When HfNb₂Te₂ in I4/mmm, No. 139 is calculated with r2SCAN+rVV10, the DOS at the Fermi level is 0.60 per eV per atom.
We ran r2SCAN+U on CaMnRuO₆ in P312, No. 149 and found that its DOS at the Fermi level is 0.50 per eV per atom.
We ran r2SCAN meta-GGA on LaInSnGe in Pmmm, No. 47 and found that its DOS at the Fermi level is 0.48 per eV per atom.
We ran r2SCAN meta-GGA on RuIrPd₂ in R3m, No. 160 and found that its DOS at the Fermi level is 1.19 per eV per atom.
When La₈NiIr₅ in I4̄, No. 82 is calculated with r2SCAN meta-GGA, the DOS at the Fermi level is 0.52 per eV per atom.
We ran r2SCAN meta-GGA on La4NiAg3 in P4/mmm and found that its DOS at the Fermi level is 0.92 per eV per atom.
When La2CoCu in P21/m is calculated with r2SCAN meta-GGA, the DOS at the Fermi level is 0.68 per eV per atom.
We ran r2SCAN meta-GGA on SrRh2SnAs in P4/nmm and found that its DOS at the Fermi level is 0.67 per eV per atom.
We ran r2SCAN meta-GGA on Sc4CuS2 in Cmcm and found that its DOS at the Fermi level is 0.43 per eV per atom.
When Hf5ZnBi3 in P63/mcm is calculated with r2SCAN meta-GGA, the DOS at the Fermi level is 0.39 per eV per atom.
We ran r2SCAN meta-GGA on Ta₂FeRh₉ in P4/mmm, No. 123 and found that its DOS at the Fermi level is 0.61 per eV per atom.
We ran r2SCAN meta-GGA on LaMg₂Ag₂Sn₂ in R3̄m, No. 166 and found that its DOS at the Fermi level is 0.29 per eV per atom.
When Y2InSn2 in P4/mbm is calculated with r2SCAN meta-GGA, the DOS at the Fermi level is 0.49 per eV per atom.
When Ti₂Nb₃B₆ in Cmmm, No. 65 is calculated with r2SCAN meta-GGA, the DOS at the Fermi level is 0.20 per eV per atom.
When CoNb4C2S4 in P2/m is calculated with r2SCAN meta-GGA, the DOS at the Fermi level is 0.27 per eV per atom.
We ran r2SCAN meta-GGA on Ba₂AlGe in Amm2, No. 38 and found that its DOS at the Fermi level is 0.33 per eV per atom.